Calculated properties

r²SCAN run on amorphous In-Zn oxide (In:Zn = 2:1), 11 O atoms (those within 4 Å of the defect) at an O vacancy holding one H (charge +1; as H on metal; the missing O was bonded to 3 In and 1 Zn; nearest metals In at 1.9 Å, In at 2.3 Å, In at 2.3 Å, Zn at 2.7 Å and In at 3.3 Å) (remark: not checked against measurements; a learned potential made the glass; without the cell's charged background, about 0.2 eV higher per unit of positive charge) finished: mean initial-state O 1s core-level shift (CLS) in binding energy vs. the same atoms without the defect = 0.08 eV
BEEF-vdW on rev-vdW-DF2 geometries run on bare wurtzite ZnO(10-10), ordered monolayer of the alcohol C4H10O (R-OH → RO* + H*, R = butyl, H* on a surface anion), molecular coverage 2.98 nm⁻², 1 per periodic cell (remark: this kind of calculation missed its lab check; such changes were mostly too negative) finished: WF shift vs. uncoated substrate (flat-band vacuum-level step) = -0.40 eV
harmonic transition-state theory on optB88-vdW//rev-vdW-DF2 run on the reaction Mo(N(CH3)2)4* → Mo(CH3NCH2)(N(CH3)2)3* + H* on Mo(110) precovered with 14.3 Al per nm², 1.75 nm² cell (remark: the same calculation in rev-vdW-DF2 missed its lab check on clean surfaces' barriers; the barrier may be too high, as the path starts above the reactants' lowest state; may be too fast, as any rise to the separated fragments isn't counted) finished: lg(k_fwd/s⁻¹) at 200 °C = 4.6, lg(k_fwd/s⁻¹) at 300 °C = 6.0, lg(k_fwd/s⁻¹) at 400 °C = 7.0, log10 of the reactive sticking probability at 300 °C = -2.2
r2SCAN-D4/SMD//B3LYP-D4 run on the aqueous cleavage of the Ge-Ge bond of GeH2-Ge on an edge of a ten-atom cage cut from germanium and capped with H, as on a (100) face (a cluster model of germanium) by water, 3 further explicit waters, in pure water, direct path with no adduct (remark: this method missed its lab check; in ωB97M-V/SMD it lies below a neighboring minimum, so is no barrier from that side) finished: relative free energy of the second transition structure (H transfer) at 25 °C, with the sum of the isolated reactants set to zero = 134.7 kJ/mol
RPBE//rev-vdW-DF2 run on elementary step SiH2I2* → SiH2I* + I* on CoSi2(111) (Si termination) with CH2CHCH2 pre-adsorbed at 6.3 per nm², surface cell area 1.12 nm² (remark: the surface itself rearranges; the layer rearranges into a higher form than its reference, and a lower one may exist; the search may have missed a lower arrangement of the layer; a lower path may have been missed; no saddle, and the path may rise further; the top lies below the separated reactants or products) finished: maximum energy along the proposed path relative to the separately adsorbed products = -0.26 eV
r²SCAN run on zinc-blende InP [F-43m], phosphorus–phosphorus complex (P_In–P_In), charge -2, C1 symmetry, local vibrational mode: the 7th highest of 10 found about its light atoms, mostly of atoms other than the defect's P and P, in a phonon gap (remark: its lab check passed, but had no case like this; further local modes may be missing) finished: harmonic vibrational frequency = 267 cm^-1
a mean-field microkinetic model on rev-vdW-DF2 (worse than guessing on published processes) run on thermal ALD of TiSi2 on Si-terminated C49-TiSi2(021) (axes a < c < b) from TiCpCl3, then SiH4, then H2, doses: 10 Pa for 2 s then 100 Pa for 10 s then 100 Pa for 10 s, with 5 s purges (remark: this model missed its lab check; the model has no sink for the precursor's carbon, so any that stays limits growth; some by-products' volatility is assumed; no growth of TiSi2, with solid SiC favoured; that may be false, as this functional puts deposition too far uphill) finished: net areal density of Si atoms added per cycle at 100 °C = 0.00 atoms/nm², net areal density of Ti atoms added per cycle at 100 °C = 0.00 atoms/nm², net areal density of Si atoms added per cycle at 200 °C = 0.00 atoms/nm², net areal density of Ti atoms added per cycle at 200 °C = 0.00 atoms/nm², net areal density of Si atoms added per cycle at 300 °C = 0.0078 atoms/nm², net areal density of Ti atoms added per cycle at 300 °C = 0.00 atoms/nm²
r2SCAN on HSE06 geometries run on m-HfO2, vacancy–niobium complex (V_O–Nb_Hf), charge -1, spin 1, on the O site with 4 Hf at a mean 2.20 Å, about C1 symmetry, nucleus: O with 3 Hf at 2.14 to 2.17 Å and 1 Nb at 2.24 Å, 2.24 Å from the atom with the most spin finished: net spin within the atom's Voronoi cell = 0.066 electrons